{"formula": "cubic gallium(III) phosphide", "case": "cadmium replacing gallium next to nitrogen replacing phosphorus, defect charge of -1", "xc": "r²SCAN", "remark": "such values missed their lab check, which had only other elements; one k-point can split like atoms by about 0.3 eV", "initial-state chemical shift of the Ga 2p binding energy with respect to the defect-free host, averaged over 3 atoms located 2.5 Å from the center of the defect [eV]": -0.07, "initial-state chemical shift of the P 2p binding energy with respect to the defect-free host, averaged over 3 atoms located 3.2 Å from the center of the defect [eV]": -0.71, "initial-state chemical shift of the P 2p binding energy with respect to the defect-free host, averaged over 5 atoms located 3.9 Å from the center of the defect [eV]": -0.24, "initial-state chemical shift of the Ga 2p binding energy with respect to the defect-free host, averaged over 5 atoms located 4.1 Å from the center of the defect [eV]": -0.42, "initial-state chemical shift of the P 2p binding energy with respect to the defect-free host, averaged over 3 atoms located 4.6 Å from the center of the defect [eV]": -0.26}
{"formula": "zinc-blende gallium(III) arsenide", "sg": "F-43m, cubic", "case": "copper replacing gallium next to an interstitial lithium atom, defect charge of -1", "xc": "r²SCAN", "remark": "such values missed their lab check, which had only other elements; one k-point can split like atoms by about 0.3 eV", "initial-state chemical shift of the Ga 2p binding energy with respect to the defect-free host, averaged over 3 atoms located 3.3 Å from the center of the defect [eV]": -0.17, "Ga 2p EB(defective) − EB(pristine) in the initial-state picture for an atom 4.1 Å from the defect centre [eV]": -0.31, "initial-state chemical shift of the Ga 2p binding energy with respect to the defect-free host, averaged over 3 atoms located 4.9 Å from the center of the defect [eV]": -0.39}
{"formula": "beta-Ga2O3", "sg": "C2/m", "case": "Ca on Ga's site next to Ge on Ga's site, charge 0, on the Ga site with 6 O at 1.94 to 2.07 Å and the Ga site with 4 O at 1.84 to 1.87 Å", "xc": "r²SCAN", "remark": "such values missed their lab check, which had only other elements", "initial-state Ga 2p ΔBE referenced to the defect-free host (1 atom, distance to defect center 2.8 Å, algebraic minimum over 2 nonequivalent sites at that distance) [eV]": -0.07, "initial-state chemical shift of the gallium 2p binding energy, referenced to the perfect lattice, for the atom with the higher value of 2 distinct kinds lying 2.8 Å from the centre of the defect [eV]": 0.15, "Ga 2p EB(defective) − EB(pristine) in the initial-state picture for an atom 4.1 Å from the defect centre [eV]": 0.27, "Ga 2p EB(defective) − EB(pristine) in the initial-state picture for an atom 4.2 Å from the defect centre [eV]": -0.25}
{"formula": "CuAu-type As2GaIn", "case": "zinc replacing gallium next to an interstitial hydrogen atom, net charge 0 e, In/Ga ordering on alternate (001) planes, unlike the near-random real alloy", "xc": "r²SCAN", "remark": "such values missed their lab check, which had only other elements; one k-point can split like atoms by about 0.3 eV", "Ga 2p EB(defective) − EB(pristine) in the initial-state picture for an atom 3.9 Å from the defect centre [eV]": -0.05, "initial-state chemical shift of the In 3d binding energy with respect to the defect-free host, averaged over 2 atoms located 4.0 Å from the center of the defect [eV]": 0.07, "initial-state chemical shift of the In 3d binding energy with respect to the defect-free host, averaged over 2 atoms located 4.3 Å from the center of the defect [eV]": -0.03, "initial-state chemical shift of the In 3d binding energy with respect to the defect-free host, averaged over 2 atoms located 4.5 Å from the center of the defect [eV]": -0.05, "Ga 2p EB(defective) − EB(pristine) in the initial-state picture for an atom 4.6 Å from the defect centre [eV]": -0.12}